With DFT (PBEsol), we obtain for monoclinic As2 La4 Ta1 Te1 (P2/m, monoclinic) an electronic DOS in a window of about ±0.2 eV centered on the Fermi energy of 1.127 states/eV per atom, a G_Hill of 24.92 GPa, a VRH Young's modulus of 66.11 GPa, a Voigt-Reuss-Hill Poisson ratio ν_VRH of 0.326, a longitudinal wave velocity of the polycrystalline aggregate of 3.673 km/s and a speed of sound (shear waves, polycrystal) of 1.865 km/s.
Calculations on cubic Ir7 Sn1 (Fm-3m, cubic) with SCAN (remark: doubtful) yield an electronic DOS in a window of about ±0.2 eV centered on the Fermi energy of 0.688 states/eV per atom.
With OFR2, we obtain for MnP-type nickel germanide ([010], [100] shear strain component = +2.25%) an electronic DOS in a window of about ±0.2 eV centered on the Fermi energy of 0.320 states/eV per atom.
Calculations on cubic In1 N1 Y3 (Pm-3m, cubic) (same cell size and shape as Y3TiN) with DFT (r2SCAN) (remark: doubtful: two programs disagree under PBEsol) yield an electronic DOS in a window of about ±0.2 eV centered on the Fermi energy of 0.401 states/eV per atom.